When Ru in place of one Si atom 4.1 Å below the Si-terminated NbSi2(10-12) surface is calculated with rev-vdW-DF2 (remark: this method missed its lab check on pure metals), the substitution energy (Ru taken from solid Ru, Si returned to solid Si) is 1.87 eV.

We ran BEEF-vdW on rescaled rev-vdW-DF2 geometries on Br substituting for one Al atom in the top layer of Al/Sc-terminated Al3Sc(111) (bromine relaxes away from the ideal site) (remark: the same calculation in rev-vdW-DF2 missed its lab check on pure metals; metastable, as the impurity lies lower away from the site) and found that its substitution energy (Br taken from gaseous HBr minus ½ H2, Al returned to solid Al) is -0.60 eV and its segregation energy (from the like site 4.9 Å deep, negative if this site is favored) is -2.58 eV.

When Mo in place of one Al atom 1.1 Å below the Al-terminated Al3Ta(110) surface is calculated with RPBE on rescaled rev-vdW-DF2 geometries (remark: the same calculation in rev-vdW-DF2 missed its lab check on pure metals), the substitution energy (Mo taken from solid Mo, Al returned to solid Al) is 0.99 eV and the segregation energy (from the like site 4.0 Å deep, negative if this site is favored) is -0.32 eV.

When Ir substituting for one W atom at a depth of 2.2 Å in W(110) is calculated with RPBE on rescaled rev-vdW-DF2 geometries (remark: the same calculation in rev-vdW-DF2 missed its lab check on pure metals), the substitution energy (Ir taken from solid Ir, W returned to solid W) is 0.72 eV and the segregation energy (from the like site 4.4 Å deep, negative if this site is favored) is 0.03 eV.

We ran BEEF-vdW on rescaled rev-vdW-DF2 geometries on N in place of one Mo atom 4.6 Å below the Mo/Si-terminated tetragonal MoSi2(110) surface (N relaxes off the site) (remark: the same calculation in rev-vdW-DF2 missed its lab check on pure metals) and found that its substitution energy (N taken from gaseous NH3 minus 3/2 H2, Mo returned to solid Mo) is 5.30 eV.

When the Si-terminated TaSi2(10-12) surface with one Si atom at 4.2 Å depth replaced by P is calculated with rev-vdW-DF2 (remark: this method missed its lab check on pure metals), the substitution energy (P taken from gaseous PH3 minus 3/2 H2, Si returned to solid Si) is -0.43 eV.

We ran r²SCAN+rVV10 on rescaled rev-vdW-DF2 geometries on the Al-terminated Al3Ti(110) surface with one Al atom at 4.0 Å depth replaced by Ni (nickel relaxes away from the ideal site) (remark: the same calculation in rev-vdW-DF2 missed its lab check on pure metals) and found that its substitution energy (Ni taken from ferromagnetic solid Ni, Al returned to solid Al) is 1.08 eV.

We ran r²SCAN+rVV10 on rescaled rev-vdW-DF2 geometries on the W_Ru defect 2.1 Å beneath the Al/Ru-terminated (110) surface of RuAl (remark: the same calculation in rev-vdW-DF2 missed its lab check on pure metals; the slab may have a lower magnetic state) and found that its substitution energy (W taken from solid W, Ru returned to solid Ru) is 0.39 eV and its segregation energy (from the like site 4.2 Å deep, negative if this site is favored) is -0.94 eV.

When W substituting for one Cu atom at a depth of 3.6 Å in Cu(100) is calculated with BEEF-vdW on rescaled rev-vdW-DF2 geometries (remark: the same calculation in rev-vdW-DF2 missed its lab check on pure metals), the substitution energy (W taken from solid W, Cu returned to solid Cu) is 2.22 eV and the segregation energy (from the like site 5.4 Å deep, negative if this site is favored) is 0.09 eV.

When Hf in place of one Mo atom 4.1 Å below the Si-terminated Mo3Si(110) surface is calculated with r²SCAN+rVV10 on rescaled rev-vdW-DF2 geometries (remark: the same calculation in rev-vdW-DF2 missed its lab check on pure metals), the substitution energy (Hf taken from solid Hf, Mo returned to solid Mo) is -0.17 eV.

When substitutional S on the Ni site 4.4 Å below the Ni-terminated δ-Ni2Si(100) surface (shortest axis b, longest axis c) is calculated with RPBE on rescaled rev-vdW-DF2 geometries (remark: the same calculation in rev-vdW-DF2 missed its lab check on pure metals; the clean slab may be magnetic), the substitution energy (S taken from gaseous H2S minus H2, Ni returned to ferromagnetic solid Ni) is 3.30 eV.

We ran rev-vdW-DF2 on Ga in place of one Mo atom 0.7 Å below the Mo(111) surface (remark: this method missed its lab check on pure metals) and found that its substitution energy (Ga taken from gaseous GaH3 minus 3/2 H2, Mo returned to solid Mo) is -2.26 eV and its segregation energy (from the like site 5.2 Å deep, negative if this site is favored) is -1.11 eV.

When B in place of one Si atom in the top plane of the Si/Ti-terminated C54-TiSi2(131) surface (axes a < b < c, B relaxes off the site) is calculated with RPBE on rescaled rev-vdW-DF2 geometries (remark: the same calculation in rev-vdW-DF2 missed its lab check on pure metals), the substitution energy (B taken from gaseous BH3 minus 3/2 H2, Si returned to solid Si) is 0.01 eV and the segregation energy (from the like site 4.6 Å deep, negative if this site is favored) is -0.84 eV.

We ran RPBE on rescaled rev-vdW-DF2 geometries on Br-doped Ru(10-11) (one substitutional Br in the topmost layer) (bromine relaxes away from the ideal site) (remark: the same calculation in rev-vdW-DF2 missed its lab check on pure metals) and found that its substitution energy (Br taken from gaseous HBr minus ½ H2, Ru returned to solid Ru) is -0.65 eV and its segregation energy (from the like site 4.4 Å deep, negative if this site is favored) is -5.39 eV.

We ran BEEF-vdW on rescaled rev-vdW-DF2 geometries on Zn in place of one Si atom 4.2 Å below the Si-terminated MnP-type RhSi(011) surface (axes b < a < c) (remark: the same calculation in rev-vdW-DF2 missed its lab check on pure metals) and found that its substitution energy (Zn taken from solid Zn, Si returned to solid Si) is 1.43 eV.

When the Si-terminated IrSi(011) surface with one Si atom at 4.5 Å depth replaced by Sn (shortest axis b, longest axis c) is calculated with r²SCAN+rVV10 on rescaled rev-vdW-DF2 geometries (remark: the same calculation in rev-vdW-DF2 missed its lab check on pure metals; a whole plane shifted sideways, so it may depend on the slab's size), the substitution energy (Sn taken from solid α-Sn, Si returned to solid Si) is 1.61 eV.

When Au substituting for Ta in amorphous Ta50N32O18 (averaged over sites) is calculated with PBEsol on r²SCAN geometries (remark: not checked against measurements; a learned potential made the glass), the substitution energy (against bulk Au and bulk Ta) is 1.99 eV.

We ran BEEF-vdW on rescaled rev-vdW-DF2 geometries on Ti in place of one Si atom 1.6 Å below the Ni/Si-terminated NiSi(010) surface (axes b < a < c) (remark: the same calculation in rev-vdW-DF2 missed its lab check on pure metals) and found that its substitution energy (Ti taken from solid Ti, Si returned to solid Si) is 0.28 eV and its segregation energy (from the like site 5.0 Å deep, negative if this site is favored) is -0.44 eV.

When one zinc atom incorporated on the cobalt sublattice of CoSi at 0.1 Å below the Co/Si-terminated (100) face is calculated with BEEF-vdW on rescaled rev-vdW-DF2 geometries (remark: the same calculation in rev-vdW-DF2 missed its lab check on pure metals; the clean slab may be magnetic), the substitution energy (Zn taken from solid Zn, Co returned to ferromagnetic solid Co) is 0.51 eV.

We ran BEEF-vdW on rescaled rev-vdW-DF2 geometries on Ga substituting for one Al atom at a depth of 4.7 Å in Al(111) (remark: the same calculation in rev-vdW-DF2 missed its lab check on pure metals) and found that its substitution energy (Ga taken from gaseous GaH3 minus 3/2 H2, Al returned to solid Al) is -1.19 eV.

We ran BEEF-vdW on rescaled rev-vdW-DF2 geometries on substitutional Ge at the Zr site 4.6 Å below the Si-terminated ZrSi2(021) surface (axes c < a < b) (remark: the same calculation in rev-vdW-DF2 missed its lab check on pure metals; metastable, as a structure with a displaced host atom lies lower) and found that its substitution energy (Ge taken from solid Ge, Zr returned to solid Zr) is 4.61 eV.

We ran RPBE on r²SCAN geometries on Cu on W's site in amorphous W39Si23N38 (mean over sites) (remark: not checked against measurements; a learned potential made the glass) and found that its substitution energy (against bulk Cu and bulk W) is 0.38 eV.

We ran PBEsol on r²SCAN geometries on W substituting for Ta in amorphous Ta50C25N25 (averaged over sites) (remark: not checked against measurements; a learned potential made the glass) and found that its substitution energy (against bulk W and bulk Ta) is 1.13 eV.

We ran r²SCAN+rVV10 on rescaled rev-vdW-DF2 geometries on Rh substituting for one Ir atom at a depth of 4.4 Å in Ir(111) (remark: the same calculation in rev-vdW-DF2 missed its lab check on pure metals) and found that its substitution energy (Rh taken from solid Rh, Ir returned to solid Ir) is -0.09 eV.